PBEsol predicts that rhombohedral Rb4SSe (R-3m) has a lowest zone-center optical phonon frequency (negative if imaginary) of 43.83 cm^-1, a mean clamped-ion dielectric constant of 3.343, a direction-averaged n(0) of 1.828 and a birefringence Δn (ne − no) of -0.001.

HSE06+D3(BJ) gives Hf2SiPTe2 (P-4m2) a lowest zone-center optical phonon frequency (negative if imaginary) of 67.62 cm^-1.